First-principles data

a-SiO2 with CH3 bonded to surface Si at 4.1 groups/nm², F atom (in C5H2F6O2; bonded to C; one of 6 alike) of reacted hexafluoroacetylacetone (enol) (turned into C6H5F6O2 (with CH3 from the slab, on Si)), coverage 0.69 × 10¹⁴ cm⁻² by r2SCAN+rVV10 (remark: one small patch, and a learned potential made the glass; other products may be lower) → F–C bond length 1.34 Å, height relative to the topmost heavy atom of the surface before adsorption 0.3 Å
hydroxylated monoclinic HfO2(-111), with 2.3 terminal OH and 2.3 bridging OH per nm², F atom (bonded to C; one of 3 alike) of intact adsorbed CF3COOH, coverage 0.76 per nm² by r2SCAN+rVV10 (remark: at best metastable, as a reacted form is lower; a bond of the surface opens) → F–C bond length 1.34 Å, height relative to the topmost heavy atom of the surface before adsorption 1.6 Å